First-principles data

PBE, for the best-conducting or the mean polarisation predicts that Ca3Cd2 (P4/mbm, tetragonal) (wavelength: 633, thickness: 10) has an energy of the lowest-lying plasmon mode for the most conducting or the mean polarization of 8.38 eV.
DFT-PBEsol predicts that CH2N2 (Fdd2, orthorhombic) has a maximum longitudinal piezoelectric stress coefficient e of 2.02 C/m2, a max. longitudinal piezoelectric d coefficient of 5.5 pC/N, a max. g33 over all orientations of 62.9 mV m/N, a largest shear piezoelectric strain coefficient in any orientation of 11.0 pC/N, a hydrostatic piezoelectric charge coefficient of 4.3 pC/N and a max. k_t² of 12.7 %.
r2SCAN+rVV10 predicts that calcium thiocyanate (Ca(SCN)2) (C2/c, monoclinic) has a wavenumber of the softest optical phonon of 81 cm^-1, a highest Γ-point phonon frequency including LO–TO splitting of 2128 cm^-1, a total hyperbolic bandwidth of 206 cm^-1 and a wavenumber of the lowest infrared-active vibration of 81 cm^-1.
DFT (r2SCAN) predicts that AcPd2Cd2 (I4/mmm, tetragonal) has a net spin moment of 0.00 μB per atom.
r2SCAN+D4 gives Zr2COI2 (P2/c, monoclinic) a cell volume per atom of 25.1 A^3/atom.
HSE06+D3 gives zirconium tetrachloride (ZrCl4) (Pca2_1, orthorhombic) an enthalpy of formation of -2.03 eV/atom. In the lab, ZrCl4 (P2/c) shows a formation enthalpy of -962.32 kJ/mol.
DFT (r2SCAN) gives Zr4PdSb (I422, tetragonal) a net spin moment of 0.00 μB per atom.
r2SCAN+rVV10 predicts that Hg3SbF6 (P-3m1, trigonal) has a plasma energy (minimum over polarisation directions) of 0.18 eV, a solar absorptivity of a planar surface of 61 %, a plasmonic quality factor −ε1/ε2 at 633 nm of 0.00 and a R at 633 nm of 31 %.